{"formula": "Sc4Rh2Ga", "sg": "R-3m", "xc": "r2SCAN", "real part of the dielectric constant at a wavelength of 633 nm": -0.58, "imaginary part of the dielectric function at 633 nm": 15}
{"formula": "RbMgUCl6", "sg": "P-31c", "xc": "r2SCAN+U", "volume per atom [Å^3/atom]": 33}
{"formula": "Ti3Co2Ga", "sg": "P4/mmm", "xc": "r2SCAN", "average QTAIM atomic volume of Ti [Å^3]": 10.6, "average QTAIM atomic volume of Co [Å^3]": 16.9, "average QTAIM atomic volume of Ga [Å^3]": 19.2}
{"formula": "Na3LiPb3O8", "sg": "R-3m", "xc": "r2SCAN", "mean net atomic charge of Na from Bader analysis [e]": 0.88, "mean net atomic charge of Li from Bader analysis [e]": 0.90, "mean net atomic charge of Pb from Bader analysis [e]": 2.03, "mean net atomic charge of O from Bader analysis [e]": -1.21}